- triclinic K4LiSn2N3 [#1]: r²SCAN calculated E_gap 0.12 eV
- trigonal CuCo2O3 [#156]: r2SCAN+U calculated E_gap 1.49 eV
- SrRhAs [P213], no spin: r2SCAN+rVV10 calculated E_gap 0.00 eV
- Mn2GeC [P63/mmc]: PBEsol calculated E_gap 0.00 eV
- Li2CaNiO3 [R3m]: HSE06 calculated E_gap 5.03 eV
- hexagonal La2Rh3C2 [#194]: r²SCAN calculated E_gap 0.00 eV
- tetragonal CoPt2 [#141]: r²SCAN calculated E_gap 0.00 eV
- monoclinic SrBiFe3O7 [#4]: r2SCAN+U calculated E_gap 2.71 eV
- orthorhombic Mn3In2Ga2Al2Te12 [#25]: HSE06 calculated E_gap 1.12 eV
- cubic Ba3SrZr2Re2O12 [#224]: HSE06 calculated E_gap 1.44 eV
- La2Cu2O5 [Pnma]: r2SCAN+U calculated E_gap 1.42 eV
- ZrAsF [P4/nmm]: r2SCAN+rVV10 calculated E_gap 0.00 eV
- monoclinic CuO [#15]: r2SCAN+U+rVV10 calculated E_gap 1.57 eV
- Cr5B4 [Immm]: r²SCAN calculated E_gap 0.00 eV
- orthorhombic LiInSe2 [#26]: r²SCAN calculated E_gap 1.81 eV [observed: LiInSe2 (Pna21): band gap 2.85 eV]
- orthorhombic MnFeB4 [#65]: r²SCAN calculated E_gap 0.00 eV
- hexagonal MnRh2O5H [#187]: r2SCAN+rVV10 calculated E_gap 0.41 eV
- HfTiSe3 [R3m]: r2SCAN+rVV10 calculated E_gap 0.00 eV
- Ba2MgIrO6 [Fm-3m]: HSE06 calculated E_gap 1.64 eV
- monoclinic CrS [#14]: HSE06 calculated E_gap 1.78 eV
- cubic BeAlB [#216]: r²SCAN calculated E_gap 0.00 eV
- CsKSrSi4 [P213]: HSE06 calculated E_gap 2.31 eV
- monoclinic RbB2F7 [#5]: r²SCAN calculated E_gap 8.75 eV
- triclinic Ag2RuCO2F6 [#2]: r2SCANh calculated E_gap 1.90 eV
- rhombohedral SiO [#148]: r²SCAN calculated E_gap 3.75 eV
- rhombohedral NiSb2Te5 [#166]: r2SCAN+rVV10 calculated E_gap 0.00 eV
- La3NbS5 [P63/m]: r2SCAN+rVV10 calculated E_gap 0.00 eV
- monoclinic Zn2GaSbN4 [#7]: r2SCAN+rVV10 calculated E_gap 1.11 eV
- triclinic MgSO3·5H2O [#1]: r²SCAN calculated E_gap 5.24 eV
- monoclinic AgCO2F2 [#14]: HSE06 calculated E_gap 2.79 eV
- hexagonal FrK2As [#185]: HSE06 calculated E_gap 0.31 eV
- orthorhombic LiInTe2 [#33]: HSE06 calculated E_gap 2.35 eV [observed: LiInTe2 (chalcopyrite, I-42d): band gap 1.46 eV]